compound	space group	theory	bulk modulus [GPa]
HfAg2Cs2SeS3	P1	MACE-MPA-0 (machine-learned potential)	23